DFT results

compound, theory, remark, "d(ad–Pt), shortest, most stable site [angstrom]", zad − z_top(clean) at the lowest-energy site [angstrom], Bader charge q in the most favorable site [e], absolute Hirshfeld spin moment of the adatom at its most stable site [Bohr magnetons], hcp-site energy referenced to the fcc site [eV]
a single W adatom on one layer of pseudomorphic Pt on Ru(0001), r2SCAN+rVV10, the added element's arrangement is assumed, 2.36, 1.70, 0.97, 0.79, -0.180